Simulation summary

Mg2C3 (Pnnm), (001) surface, 5.6 Å film
functional: AM05
ionisation energy: 3.15 eV

(010) orthorhombic Cd2SnO4 surface, film 9.9 angstroms in thickness
functional: HSE06
mean nearest-neighbour (NN) spacing: 2.091 Å
geometric slab thickness excluding atomic radii: 8.555 Å
minimum interatomic distance: 2.021 Å

Sn6AsTe3S2 (C2/m), Bi at the Sn position (site 1 of 2), substituted fraction x = 1/18
functional: PET-OMAD-S (machine-learned potential)
substitutional energy: 0.15 eV

Ca2RuSi2 (C2/m), Ge at the Si position (3-fold site), substituted fraction x = 1/12
functional: PBEsol
density of states within about 0.4 eV of the Fermi energy: 0.536 states/eV per atom

(001) Pd4Ag3 surface (I4/mmm), film 14.0 angstroms in thickness
functional: SG4
work function φ: 4.30 eV

tetragonal perovskite KNbO3, Ru at the Nb position, substituted fraction x = 1/8
functional: optB88-vdW
net spin magnetic moment per cell: 3.002 Bohr magnetons
highest spin moment of any atom: 1.716 Bohr magnetons

Ag5Cu3 (R-3m)
functional: PBEsol
density of states within about 0.4 eV of the Fermi energy: 0.282 states/eV per atom

Zn2SiGeP4 (I-4), neutral P on the Zn site (site 1 of 2), 40-atom supercell, referenced to the pure elements
functional: r2SCAN+rVV10+SOC
remark: doubtful: it includes the strain energy of another functional's geometry
ΔE_f: 3.81 eV